{"formula": "non-crystalline Si3N4 with surface concentrations [NH2] = 4.3 nm⁻² and [NH] = 4.3 nm⁻²", "case": "etch step (*N)3Si(NH2) + HCl(g) → (*N)3SiCl + NH3(g) (HCl replacing NH2), initial d(Si-N) = 1.72, 1.75, 1.77, 1.77 Å at the reacting Si, 1.72 Å bond broken, cell area 1.16 nm²", "xc": "HSE06-D3(BJ)//r2SCAN+rVV10 with a CCSD(T) cluster correction", "remark": "r2SCAN+rVV10 missed its lab check on barriers; a higher saddle may lie on the way; its edge-sharing tetrahedra may be unusually reactive; one patch of a glass that a learned potential made; one site of one small amorphous model; the saddle covers only a later part of the step; the surface is metastable, as it has a lower form", "activation barrier (from the adsorbed state) [eV]": 1.85, "transition-state energy (relative to the separated reactants) [eV]": 0.65}
{"formula": "niobium mononitride (NbN)", "sg": "P-6m2, no. 187", "case": "point defect Y_Nb", "xc": "PBEsol on r2SCAN geometries", "remark": "not checked against measurements", "solution energy (against bulk Y and bulk Nb) [eV]": 1.20}
{"formula": "amorphous In-Ga-Zn-O (In:Ga:Zn = 4:1:1)", "case": "O atom (bonded to 3 In; 2.78 Å from the defect) at an O vacancy holding two H (charge 0; as two H on metals; the missing O was bonded to 4 In; nearest metals In at 2.1 Å, In at 2.2 Å, In at 2.3 Å, In at 2.4 Å and Ga at 3.2 Å)", "xc": "HSE06 on r2SCAN geometries", "remark": "such values missed their lab check; a learned potential made the glass", "quadrupole coupling C_Q of ¹⁷O [MHz]": 5.84}
{"formula": "diffusion of the pair of substitutional Ni and a vacancy on Si sites along the (114)[1-10] symmetric tilt grain boundary in C11b MoSi2", "xc": "DFT (r2SCAN)", "remark": "not checked against measurements", "migration barrier (along [1-10]) [eV]": 1.85, "migration barrier (along [22-1]) [eV]": 4.34, "migration barrier in the easiest direction minus the bulk's [eV]": 1.34}
{"formula": "Pca2_1 ZrO2 (001) slab in vacuum (6 cation layers)", "case": "c-polar, 1×2 cell, 2 OH⁻ on the +P face and 2 H⁺ on the −P face, 1 Sn-for-Zr per 53 Å² cell, dopants placed mid-slab", "xc": "LDA on r2SCAN+rVV10 geometries", "remark": "not checked against measurements; sensitive to the arrangement of H; its sign can depend on which middle layer the dopants took", "change on doping in the vacuum-level step (polarization's positive face minus polarization's negative face) [eV]": 0.12}
{"formula": "monoclinic zirconium dioxide", "sg": "P2_1/c, no. 14", "case": "point defect Ir_Zr, μ_tot(q = -1) = 0 μB, μ_tot(q = -2) = 1 μB", "xc": "DFT (r2SCAN)", "remark": "a lower electronic state was found; one charge is never the lowest (negative U); the host also self-traps holes; such energies were too low in their lab check", "vertical emission energy if radiative (hole capture at charge -2) [eV]": 0.71}
{"formula": "amorphous Ga-Zn-O with Ga:Zn = 1:5", "case": "O atom (bonded to 4 Zn; 3.24 Å from the defect) at an O vacancy holding two H (charge 0; as two H on metals; the missing O was bonded to 4 Zn; nearest metals Zn at 1.6 Å, Zn at 2.1 Å, Zn at 2.1 Å, Zn at 2.7 Å and Zn at 3.5 Å)", "xc": "LAK on r2SCAN geometries", "remark": "such values missed their lab check; a learned potential made the glass; includes a lasting rearrangement of the glass", "quadrupole coupling C_Q of ¹⁷O [MHz]": 0.98}
{"formula": "rutile titania", "sg": "P4_2/mnm, no. 136", "case": "point defect Pd_Ti, charge -1, spin 1/2, about D2h symmetry, nucleus: Pd with 6 O at 2.02 to 2.11 Å, part of the defect and with the most spin", "xc": "r2SCAN on HSE06 geometries", "net spin on the atom (in its Voronoi cell) [electrons]": 0.580}
{"formula": "monoclinic hafnia", "case": "(Cu_i–La_Hf) defect complex, charge +2, atom: O with 1 Cu at 1.80 Å, 2 Hf at 2.18 to 2.25 Å and 1 La at 2.46 Å, 1.8 Å from the defect", "xc": "r2SCAN ΔSCF", "remark": "such values missed their lab check", "initial-state part of the O 1s shift (relative to the same site in the perfect crystal) [eV]": 1.62}
{"formula": "Ge4Se3S", "sg": "P-1, no. 2", "case": "point defect Pd_i, ordered alloy, chemical potentials referenced to the elemental phases", "xc": "hybrid DFT (HSE06)", "remark": "a lower state may be missing; a hybrid suits this metal reservoir poorly; not checked against measurements", "formation energy with Fermi level in mid gap [eV]": 0.08, "most stable charge with Fermi level in mid gap [e]": 0.00, "formation energy with Fermi level at valence band top (charge +2) [eV]": -0.47, "formation energy with Fermi level at valence band top (charge +1) [eV]": -0.24, "formation energy with Fermi level at valence band top (charge 0) [eV]": 0.08}
{"formula": "substitutional Al on an Hf site near the amorphous HfO2/amorphous SiO2 interface", "case": "distance to interface 2 = 0.2 Å, in a-HfO2, O coordination number 7", "xc": "hybrid DFT (HSE06)", "remark": "one site in one model; this method missed its lab check", "isotropic O-17 hyperfine coupling of the atom with the most spin (charge state 0) [MHz]": -63.2}
{"formula": "unsupported 6-cation-layer Hf0.5Zr0.5O2 (101) slab cleaved from the tetragonal P42/nmc phase", "case": "indexed on a 3.6 × 3.6 × 5.2 Å cell, Hf and Zr in alternate planes, bare, doped with 1 N for O and 1 F for O per 45 Å² cell, dopants in the outermost cation layer", "xc": "LDA on r2SCAN+rVV10 geometries", "remark": "the same calculation in r2SCAN+rVV10 missed its lab check; the doped film is only metastable; the doped film is only metastable with the dopants in the middle", "segregation energy from the film's middle (negative if favorable) [eV per N]": -0.888}
{"formula": "yttrium-doped wurtzite AlN (8.33% of cation sites)", "case": "(0001)-oriented film at -3% biaxial strain, single Al44Y4N48 special quasirandom structure, lowest unconstrained polarization-switching path found for 48 formula units", "xc": "r2SCAN+rVV10", "volume per cation site (at the transition state) [Å³]": 21.40, "c/a ratio (at the transition state)": 1.706, "calculated band gap (at the transition state) [eV]": 3.95}
{"formula": "tetragonal STO", "sg": "I4/mcm, no. 140", "case": "point defect Tc_Ti, charge +1, spin 1, about C1 symmetry, nucleus: Ti with 6 O at 1.89 to 2.01 Å, 3.91 Å from the atom with the most spin", "xc": "hybrid DFT (HSE06)", "remark": "not checked against measurements; some of the distortion may be the host's own", "quadrupole coupling eQVzz/h of ⁴⁷Ti [MHz]": -4.20, "field-gradient asymmetry η": 0.26}
{"formula": "the reaction CH3C(O)2CHC(CH)O* → CH3C(O)2CHC(C)O* + H* on Ir(100)", "xc": "RPBE//rev-vdW-DF2", "activation barrier from the adsorbed reactant [eV]": 0.90}
{"formula": "amorphous HfO2/amorphous In3GaZn2O8 heterostructure", "case": "Ga atom (bonded to 4 O at 1.85 to 1.89 Å and 1 F at 2.17 Å; bonded to the added F; 3.6 Å into the amorphous In3GaZn2O8 from the interface) at an O vacancy with added F (charge +1; 2.8 Å into the amorphous In3GaZn2O8 from the interface) in a stack", "xc": "PBEsol ΔSCF on HSE06 geometries", "remark": "atoms' shifts narrowly missed their lab check; one small model of the interface", "core-level Ga 2p binding-energy shift (relative to the mean line inside the amorphous In3GaZn2O8 without the defect) [eV]": 0.68, "initial-state part of the Ga 2p shift (relative to the mean line inside the amorphous In3GaZn2O8 without the defect) [eV]": 0.62, "final-state (screening) part of the Ga 2p shift (relative to the mean line inside the amorphous In3GaZn2O8 without the defect) [eV]": 0.06}
{"formula": "Si2N2O", "sg": "Cmc21", "case": "Mn on Si's site, charge 0, spin 3/2, about C1 symmetry, nucleus: Si with 1 O at 1.62 Å and 3 N at 1.72 to 1.73 Å, 2.97 Å from the atom with the most spin", "xc": "hybrid DFT (HSE06)", "remark": "the isotropic part lacks core polarization", "isotropic ²⁹Si hyperfine coupling a [MHz]": -7.08, "axial ²⁹Si hyperfine coupling b (A∥ = a + 2b) [MHz]": -0.87}
{"formula": "splitting of Ni(CH2CHCH2)2* into Ni(CH2CHCH2)* and CH2CHCH2* on the silicon-terminated (111) face of NiSi2 already carrying 7.8 adsorbed hydrogen atoms per square nanometer", "case": "1.15 nm² surface supercell", "xc": "optB88-vdW//rev-vdW-DF2", "remark": "the same calculation in rev-vdW-DF2 missed its lab check on clean surfaces' barriers", "energy of the transition state relative to the gas-phase reactant [eV]": -1.16, "energy of the transition state less that on the clean surface, both relative to the gas [eV]": 1.67}
{"formula": "amorphous Ga-Zn-O with Ga:Zn = 5:1", "case": "14 non-hydroxyl O atoms (those within 4 Å of the defect) at interstitial H (charge +1; as a hydroxyl; nearest metals Ga at 2.4 Å, Zn at 2.5 Å, Ga at 3.0 Å, Ga at 3.1 Å and Ga at 3.2 Å)", "xc": "DFT (r2SCAN)", "remark": "not checked against measurements; a learned potential made the glass; without the cell's charged background, about 0.2 eV higher per unit of positive charge", "mean initial-state O 1s binding-energy shift (relative to the same atoms without the defect) [eV]": 0.24}
{"formula": "subsurface O interstitial at the Si-terminated TaSi2(10-12) surface", "case": "weakest-bound of 10 O_ads per cell (9.8 nm⁻²) taken to its lowest-energy O_sub site ≤ 2.15 Å deep, the rest remaining O_ads", "xc": "r2SCAN+rVV10 on rescaled rev-vdW-DF2 geometries", "remark": "the same calculation in rev-vdW-DF2 missed its lab check on pure metals; reference state: metastable, as a structure with one of the layer's atoms under the surface lies lower", "energy relative to O on the surface [eV]": -0.27}
{"formula": "SiH3N(CH3)2(ads) → SiH2N(CH3)2(ads) + H(ads) on tetragonal WSi2(112) (Si termination, Si precoverage 14.5 nm⁻²)", "case": "1.24 nm² surface supercell", "xc": "rev-vdW-DF2", "remark": "this method missed its lab check on clean surfaces' barriers; the search may have missed a lower arrangement of the layer", "activation barrier from the adsorbed reactant [eV]": 0.75, "energy of the transition state relative to the gas-phase reactant [eV]": -0.39}
{"formula": "amorphous Ga-Zn oxide (Ga:Zn = 1:1)", "case": "O atom (bonded to 2 Ga and 2 Zn; 2.60 Å from the defect) at an O vacancy with one H 2.2 Å away (charge -1; as H on metal; the missing O was bonded to 1 Ga and 3 Zn; the metals nearest to the vacant site are Zn at 1.5 Å, Zn at 1.9 Å, Zn at 2.1 Å, Ga at 2.3 Å and Ga at 3.4 Å)", "xc": "LAK on r2SCAN geometries", "remark": "such values missed their lab check; a learned potential made the glass; the structure isn't a minimum in HSE06; metals trap two of the electrons", "quadrupole coupling C_Q of ¹⁷O [MHz]": -2.30}
{"formula": "isolated Sn adatom at the A-type step (square microfacet) of Rh(111)", "xc": "transition-state theory on RPBE with PBEsol's prefactor", "remark": "the same calculation in r2SCAN+rVV10 missed its lab check on barriers", "rate per path of hopping along the step's foot (25 °C) [s⁻¹]": 450000, "rate per path of hopping along the step's foot (100 °C) [s⁻¹]": 1e+07, "rate per path of hopping along the step's foot (250 °C) [s⁻¹]": 3.8e+08, "rate per path of hopping along the step's foot (400 °C) [s⁻¹]": 2.8e+09}
{"formula": "W2C", "sg": "P-31m", "case": "Mn migration by the vacancy mechanism, on W's site, paired with a vacancy of W", "xc": "optB86b-vdW on r2SCAN geometries", "magnetic moment of Mn (at the transition state) [μB]": 1.85}